Calculated properties

C (R-3m), sheet, 1 layer
functional: LDA
vacuum work function: 4.49 eV
experiment: C (graphene): work function 4.5 eV (monolayer, neutral graphene)

NaCl-type SnSb, (110) surface, 8.6 Å thick film
functional: PBEsol
vacuum work function: 4.68 eV

TaAsO (P21/c), (010) surface, 8.4 Å film
functional: r²SCAN
remark: doubtful
vacuum work function: 4.60 eV

Pt2Si3 (P63/mmc, no. 194), (0001) surface, 12.0 Å thick film
functional: PBEsol
vacuum work function: 4.36 eV

MnCo (Pm-3m, no. 221), (110) surface, 9.9 Å thick film
functional: PBEsol
vacuum work function: 4.84 eV

Ti2ZnSn (Pmmm, no. 47), (110) surface, 11.8 Å thick film
functional: PBE
vacuum work function: 4.18 eV

ordered Zr1.5Ti0.5N (Amm2, no. 38), (010) surface, 11.5 Å thick film
functional: LDA
vacuum work function: 3.63 eV

ordered Mg0.5Cd0.5, (110) film, approx. thickness 8 Å, Pb instead of the outermost Cd
functional: LDA
vacuum work function: 3.84 eV

SnCuO2 (P4mm, no. 99), sheet, 4 ML
functional: PBE+D3(BJ)
remark: doubtful
vacuum work function: 5.05 eV

Hf2ZrCN2 (P-3m1, no. 164), (10-10) surface, 8.4 Å thick film
functional: PBE
vacuum work function: 3.78 eV

Cr2CO (P-6m2), (11-20) surface, 4.1 Å film
functional: AM05
remark: doubtful
vacuum work function: 4.21 eV

ordered Sc2S0.5Se1.5Te, substitutional As on the Te site (As_Te) in a sheet, 1/4 substitution
functional: PBE
remark: doubtful
vacuum work function: 5.63 eV